Computed values

r2SCAN+rVV10 run on hexagonal BaBrHS (No. 186) finished: total (electronic + ionic) dielectric constant = 6.7